Simulation summary

| crystal | system | theory | remark | d_SAM (top uncoated-surface atom to top adsorbate atom, excl. H) [Å] |
|---|---|---|---|---|
| bare Al(111) substrate | ordered monolayer of the phosphonic acid C7H9O3P (R-PO(OH)2 → RPO3H* + ½ H2, R = benzyl), 3.63 molecules/nm², 1 per cell | rev-vdW-DF2 | this kind of calculation missed its lab check | 7.5 |